G0W0 from r2SCAN run on LiAlO2 in I41/amd finished: minimum vertical band gap from one-shot GW with spin-orbit coupling = 9.95 eV, calculated Eg,dir − Eg (G0W0+SOC) = 0.23 eV
GW (G0W0 from r2SCAN) run on orthorhombic cadmium sulfide (CdS₂) in Pnnm, orthorhombic, start: r²SCAN finished: calculated energy band gap = 1.93 eV